Simulation summary

Formula & Symmetry & Method & Remark & Result \\
\hline
K$_2$ZnZrS$_4$ & P2/m, monoclinic & DFT-PBEsol & doubtful & ⟨ε$_∞$⟩ 6.872; long-wavelength index of refraction (isotropic average) 2.622 \\
V2Pt3 & I4/mmm & AM05 & - & formation energy from the elements -0.6 eV per atom \\